Calculations on scandium-doped wurtzite AlN (16.7% of cation sites) ((0001) film at -3% biaxial strain, one quasi-random Al40Sc8N48 cell, uniform polarization reversal through the layered hexagonal structure) with PBEsol yield a Psp (half the switching charge along c) of 139.2 μC/cm².
Calculations on AlCl3 adsorbate on hydroxylated rutile SnO2(110) with surface densities of 4.7 nm⁻² terminal OH and 4.7 nm⁻² bridging OH (coverage 0.78 per nm², intact) with r²SCAN+rVV10 (remark: a bond of the surface opens) yield a total Bader charge summed over the adsorbate atoms, net of nuclear charge of 0.06 e and an E_vac(after adsorption) − E_vac(before adsorption) of 0.59 eV.